Task: estimate the DFT-r2SCAN result for LiGaW2O8 [P2/c].
Answer: heat of formation -2.31 eV/atom

Task: estimate the DFT-r2SCAN result for Mg2Zr5O12 [P-1].
Answer: wavenumber ν̃ of the most intense IR line 419 cm-1, highest infrared intensity among the vibrational modes 2221 km/mol, total infrared intensity 20967 km/mol and ωLO,max 761 cm-1

Task: estimate the HSE06 with spin–orbit coupling result for AgCuGa2Te2Se2 [C2].
Answer: intrinsic electrical conductivity divided by the relaxation time at 600 K 8.3e-05 ×10¹⁸ per Ω m s and intrinsic electrical conductivity divided by the relaxation time at 900 K 0.0052 ×10¹⁸ per Ω m s

Q: What does HSE06 with spin–orbit coupling give for hole carriers in Ba2CuO2Cl [R-3m] (remark: The holes are so heavy that they may hop rather than move in bands, which the calculation assumes)?
A: The Seebeck coefficient at 900 K and a carrier concentration of 1e+18 cm⁻³ is 882 uV/K, the Seebeck coefficient at 900 K and a carrier concentration of 1e+19 cm⁻³ is 684 uV/K, the Seebeck coefficient at 900 K and a carrier concentration of 1e+20 cm⁻³ is 485 uV/K and the Seebeck coefficient at 900 K and a carrier concentration of 1e+21 cm⁻³ is 285 uV/K.